Al2O7Rh2Zn [#160] | r2SCAN | shear modulus: 90 GPa | tensile modulus: 240 GPa
BeO4Rh2 [#227] | r2SCAN | shear modulus: 105 GPa | tensile modulus: 272 GPa
AlO3Y [#63] | r2SCAN | shear modulus: 132 GPa | tensile modulus: 329 GPa
Ac2O4Pd [#139] | r2SCAN | shear modulus: 58 GPa | tensile modulus: 151 GPa